hexagonal La2O3 (P-3m1), F on O's site next to a vacancy of La, charge -3, spin 1/2, on the O site with 4 La at a mean 2.39 Å, about Cs symmetry, nucleus: La with 7 O at 2.31 to 2.72 Å, 3.96 Å from the atom with the most spin, mean of 2 alike
functional: r2SCAN on HSE06 geometries
remark: hardly checked against measurements for such a metal; the orbital term is left out, and may be large; the isotropic part lacks core polarization
A_iso(¹³⁹La): 15.8 MHz
b(¹³⁹La) (A∥ = a_iso + 2b): 0.19 MHz

HfZrO4 (Pc), complex of an oxygen vacancy and a lanthanum-on-hafnium substitution, polar orthorhombic phase, Hf and Zr in alternate (001) planes, charge 0, spin 1/2, on the O site with 2 Hf and 1 Zr at a mean 2.11 Å, about C1 symmetry, nucleus: La with 7 O at 2.30 to 2.82 Å, part of the defect, 3.7 Å from the atom with the most spin
functional: r2SCAN on HSE06 geometries
remark: the isotropic part lacks core polarization
A_iso(¹³⁹La): 382 MHz
b(¹³⁹La) (A∥ = a_iso + 2b): 41.9 MHz

m-HfO2, complex of a silicon-on-hafnium substitution and a lanthanum-on-hafnium substitution, charge 0, spin 1/2, about C1 symmetry, nucleus: La with 7 O at 2.22 to 2.60 Å, part of the defect, 4.41 Å from the atom with the most spin
functional: r2SCAN on HSE06 geometries
remark: a lower, rearranged state exists; the isotropic part lacks core polarization
A_iso(¹³⁹La): 44.4 MHz
b(¹³⁹La) (A∥ = a_iso + 2b): 10.8 MHz

monoclinic ZrO2, complex of a titanium-on-zirconium substitution and a lanthanum-on-zirconium substitution, charge -2, spin 1/2, about C1 symmetry, nucleus: La with 7 O at 2.27 to 2.48 Å, part of the defect, 3.8 Å from the atom with the most spin
functional: r2SCAN on HSE06 geometries
remark: hardly checked against measurements for such a metal; the isotropic part lacks core polarization
A_iso(¹³⁹La): 4.65 MHz
b(¹³⁹La) (A∥ = a_iso + 2b): 0.41 MHz